Computed values

[HSEsol] orthorhombic MgAlSbTe [Pmn21, No. 31]: calculated VBM–CBM gap = 2.24 eV
[r2SCAN+rVV10] monoclinic Ba11Sb4Te5 [Cc, No. 9]: formation enthalpy = -1.68 eV per atom
[r2SCAN] Hf2Zr2NbC4N [P63/mmc]: net magnetic moment μ = 0.00 Bohr magnetons per atom
[r2SCAN+rVV10] cubic Os2HfSn [Fm-3m, No. 225]: elastic shear modulus = 133 GPa, elastic modulus (E) = 339 GPa
[r2SCAN] monoclinic Na2Si4O9 [C2/m, No. 12]: net magnetic moment μ = 0.00 Bohr magnetons per atom
[r2SCAN] hexagonal In3Hf6N4 [P-6m2, No. 187]: D_calc = 11.89 g cm⁻³, E_compound − E_competing phases = 42 meV atom⁻¹, energy of cohesion = 6.22 eV per atom, N(EF) = 0.41 per eV per atom
[r2SCAN+rVV10] monoclinic Bi3Mn2SbSeS7 (101) [P21/m, No. 11]: IP = 5.02 eV
[r2SCAN+rVV10] K2Nb(O2)F5 [Cmcm]: formation enthalpy = -2.88 eV per atom
[r2SCAN] monoclinic TaRe2Rh3 [P2/c, No. 13]: formation enthalpy = -0.34 eV per atom
[r2SCAN+U] orthorhombic Ba2CoSbO6 [Amm2, No. 38] (remark: the crystal is unstable): O2 release energy = 1.09 eV per molecule
[PBEsol] Y4Pt2N [Fd-3m]: calculated min. direct gap = 0.08 eV
[r2SCAN] rhombohedral NiSnF6 [R-3, No. 148]: formation enthalpy = -2.55 eV per atom
[r2SCAN+rVV10] CuHgZnAlTe4 [I-4]: formation enthalpy = -0.37 eV per atom
[r2SCAN] monoclinic CsBa2W2ReO12 [C2/c, No. 15]: formation enthalpy = -2.59 eV per atom
[r2SCAN] rhombohedral CsBa7Ir12O36(O2) [R3, No. 146], neutral missing oxygen atom (v_O), O-rich regime: ΔEf = 0.06 eV
[r2SCAN+rVV10] rhombohedral EuIn31As31S [R3m, No. 160]: D_calc = 5.56 g cm⁻³, E_compound − E_competing phases = 37 meV atom⁻¹, energy of cohesion = 3.24 eV per atom